{"compound": "Cu2CdSnO4", "space_group": "#12", "method": "MACE-MPA-0 (machine-learned potential)", "remark": "without LO-TO splitting", "maximum zone-center phonon frequency (no LO-TO splitting) [cm⁻¹]": 586}
{"compound": "Li6AgZn", "space_group": "R-3m", "method": "DFT-PBEsol", "remark": "without LO-TO splitting", "maximum zone-center phonon frequency (no LO-TO splitting) [cm⁻¹]": 370}
{"compound": "W3Ge2Si4", "space_group": "#12", "method": "DFT-PBE", "remark": "without LO-TO splitting", "maximum zone-center phonon frequency (no LO-TO splitting) [cm⁻¹]": 400}
{"compound": "YTaO4", "space_group": "#4", "experiment": "YTaO4 (M fergusonite (monoclinic)): highest zone-centre phonon 825 cm⁻¹ (Raman-active modes only, Raman spectroscopy)", "method": "SevenNet-0 (machine-learned potential)", "remark": "without LO-TO splitting", "maximum zone-center phonon frequency (no LO-TO splitting) [cm⁻¹]": 764}
{"compound": "Ti2IrNiSi2", "space_group": "#31", "method": "MACE-MPA-0 (machine-learned potential)", "remark": "without LO-TO splitting", "maximum zone-center phonon frequency (no LO-TO splitting) [cm⁻¹]": 401}
{"compound": "AgAuCd2Sb2", "space_group": "#160", "method": "MACE-MPA-0 (machine-learned potential)", "remark": "without LO-TO splitting", "maximum zone-center phonon frequency (no LO-TO splitting) [cm⁻¹]": 126}
{"compound": "Ni2Cu5", "space_group": "C2/m", "method": "MACE-MPA-0 (machine-learned potential)", "remark": "without LO-TO splitting", "maximum zone-center phonon frequency (no LO-TO splitting) [cm⁻¹]": 232}
{"compound": "In2Al3P3As2", "space_group": "R3m", "method": "DFT-PBEsol", "remark": "without LO-TO splitting", "maximum zone-center phonon frequency (no LO-TO splitting) [cm⁻¹]": 448}
{"compound": "CoCu", "space_group": "#194", "method": "DFT-PBEsol", "remark": "without LO-TO splitting", "maximum zone-center phonon frequency (no LO-TO splitting) [cm⁻¹]": 284}
{"compound": "Ti2HfCN2", "space_group": "#139", "method": "DFT-PBE", "remark": "without LO-TO splitting", "maximum zone-center phonon frequency (no LO-TO splitting) [cm⁻¹]": 627}
{"compound": "AgCuIn4", "space_group": "Cmme", "method": "PET-OMat-S (machine-learned potential)", "remark": "doubtful: it relaxed to a cell whose proportions differ from the given one's by over 8%; without LO-TO splitting", "maximum zone-center phonon frequency (no LO-TO splitting) [cm⁻¹]": 156}
{"compound": "Ga2AlPAs2", "space_group": "#44", "method": "DFT-PBEsol", "remark": "without LO-TO splitting", "maximum zone-center phonon frequency (no LO-TO splitting) [cm⁻¹]": 417}
{"compound": "HfTaC2", "space_group": "#123", "method": "PET-OMAD-S (machine-learned potential)", "remark": "without LO-TO splitting", "maximum zone-center phonon frequency (no LO-TO splitting) [cm⁻¹]": 633}
{"compound": "ZnBi2Se4", "space_group": "#166", "method": "PET-OMAD-S+D3(BJ) (machine-learned potential)", "remark": "without LO-TO splitting", "maximum zone-center phonon frequency (no LO-TO splitting) [cm⁻¹]": 196}
{"compound": "CoCuAl3", "space_group": "#156", "method": "SevenNet-l3i5 (machine-learned potential)", "remark": "without LO-TO splitting", "maximum zone-center phonon frequency (no LO-TO splitting) [cm⁻¹]": 356}
{"compound": "FeCoPt", "space_group": "#44", "method": "EAM (force field)", "remark": "without LO-TO splitting", "maximum zone-center phonon frequency (no LO-TO splitting) [cm⁻¹]": 255}